Relaxed structures from a DFT study of Fe on Mg's site in MgO (Fm-3m)

They can include metastable forms, forms that only their symmetry keeps from distorting, and reference structures, such as a clean host or a free molecule. Many lattices were held, and may come from another functional. Learned potentials proposed many of the starting structures, and made any amorphous part.

A supercell with the defect (1 Fe, 79 Mg and 80 O atoms, net moment 4 μB), relaxed in HSE06:
160
Lattice="4.2038 8.4076 -8.4076 8.4076 8.4076 4.2038 8.4076 -8.4076 4.2038" pbc="T T T"
Mg 4.203 6.304 -6.305
O 6.305 6.308 -6.305
Mg 6.318 8.408 -6.296
O 8.414 8.408 -6.301
O 8.403 2.104 -4.205
Mg 10.51 2.1 -4.203
O 2.102 4.204 -4.204
Mg 4.202 4.204 -4.204
O 6.305 4.205 -4.204
Mg 8.408 4.203 -4.205
O 10.506 4.205 -4.204
O 4.202 6.306 -4.2
Mg 6.305 6.306 -4.202
O 8.408 6.305 -4.204
Mg 10.51 6.304 -4.204
O 6.307 8.408 -4.199
Mg 8.41 8.408 -4.202
O 10.512 8.408 -4.203
O 8.408 10.51 -4.204
Mg 10.51 10.511 -4.204
O 10.506 12.611 -4.204
Mg 6.306 0 -2.102
O 8.404 0 -2.101
Mg 10.505 0 -2.101
O 12.621 0 -2.081
O 2.101 2.097 -2.102
Mg 4.206 2.101 -2.101
O 6.306 2.102 -2.102
Mg 8.406 2.101 -2.103
O 10.51 2.097 -2.102
Mg 12.61 2.104 -2.101
O 14.713 2.099 -2.101
O 4.203 4.202 -2.101
Mg 6.306 4.204 -2.102
O 8.408 4.202 -2.102
Mg 10.509 4.202 -2.102
O 12.611 4.205 -2.098
Mg 14.713 4.202 -2.102
O 6.306 6.306 -2.102
Mg 8.408 6.303 -2.105
O 10.51 6.305 -2.103
Mg 12.612 6.304 -2.102
O 14.712 6.305 -2.103
Mg 6.306 8.408 -2.102
O 8.408 8.408 -2.105
Mg 10.512 8.408 -2.105
O 12.612 8.408 -2.104
Mg 14.711 8.408 -2.105
Mg 8.408 10.512 -2.105
O 10.51 10.51 -2.103
Mg 12.612 10.511 -2.102
O 14.712 10.511 -2.103
Mg 10.509 12.613 -2.102
O 12.611 12.611 -2.098
Mg 14.713 12.613 -2.102
Mg 6.308 -2.104 0.001
O 8.408 -2.102 0
Mg 10.509 -2.103 0.002
Fe 0 0 0
O 2.14 0 0.008
Mg 4.22 0 0.001
O 6.309 0 0.001
Mg 8.406 0 0.002
O 10.508 0 0.002
Mg 12.611 0 0.016
Mg 2.101 2.1 -0.001
O 4.209 2.104 0.001
Mg 6.308 2.104 0.001
O 8.408 2.102 0
Mg 10.509 2.103 0.002
O 12.61 2.102 0.004
Mg 14.713 2.102 0.002
Mg 4.204 4.203 0.002
O 6.307 4.205 0
Mg 8.409 4.204 0
O 10.509 4.204 0
Mg 12.61 4.204 0
O 14.712 4.202 0
Mg 16.815 4.204 -0.002
Mg 6.306 6.306 -0.002
O 8.409 6.305 -0.004
Mg 10.51 6.305 -0.002
O 12.611 6.305 0
Mg 14.711 6.303 -0.001
O 16.81 6.304 -0.001
Mg 18.918 6.308 0.001
Mg 8.407 8.408 -0.016
O 10.51 8.408 -0.003
Mg 12.612 8.408 -0.002
O 14.71 8.408 -0.001
Mg 16.799 8.408 -0.001
O 18.879 8.408 -0.008
Mg 10.51 10.51 -0.002
O 12.611 10.51 0
Mg 14.711 10.512 -0.001
O 4.204 -4.204 2.102
Mg 6.306 -4.206 2.102
O 8.408 -4.203 2.098
Mg 10.51 -4.205 2.102
Mg 4.206 -2.103 2.102
O 6.307 -2.103 2.103
Mg 8.407 -2.103 2.102
O 10.509 -2.103 2.103
Mg 12.611 -2.104 2.105
Mg 6.308 0 2.105
O 8.407 0 2.104
Mg 10.507 0 2.105
O 12.61 0 2.105
Mg 4.206 2.103 2.102
O 6.307 2.103 2.103
Mg 8.407 2.103 2.102
O 10.509 2.103 2.103
Mg 12.611 2.104 2.105
O 14.713 2.101 2.102
O 4.204 4.204 2.102
Mg 6.306 4.206 2.102
O 8.408 4.203 2.098
Mg 10.51 4.205 2.102
O 12.611 4.205 2.102
Mg 14.713 4.204 2.102
O 16.816 4.205 2.101
O 6.306 6.308 2.101
Mg 8.409 6.304 2.101
O 10.509 6.31 2.102
Mg 12.613 6.306 2.103
O 14.713 6.306 2.102
Mg 16.813 6.306 2.101
O 18.918 6.31 2.102
O 8.398 8.407 2.081
Mg 10.514 8.408 2.101
O 12.615 8.408 2.101
O 8.408 -6.256 4.204
Mg 8.408 -4.198 4.204
O 10.513 -4.203 4.204
O 8.408 -2.102 4.204
Mg 10.509 -2.104 4.204
O 12.611 -2.102 4.204
Mg 8.408 0 4.204
O 10.507 0 4.203
Mg 12.609 0 4.202
O 14.712 0 4.199
O 8.408 2.102 4.204
Mg 10.509 2.104 4.204
O 12.611 2.102 4.204
Mg 14.714 2.102 4.202
O 16.817 2.102 4.2
Mg 8.408 4.198 4.204
O 10.513 4.203 4.204
Mg 12.611 4.205 4.205
O 14.714 4.202 4.204
Mg 16.817 4.204 4.204
O 8.408 6.256 4.204
Mg 10.509 6.308 4.203
O 12.616 6.304 4.205
Mg 12.609 -2.103 6.305
O 12.605 0 6.301
Mg 14.701 0 6.296
Mg 12.609 2.103 6.306
O 14.713 2.099 6.305
Mg 16.816 2.104 6.305
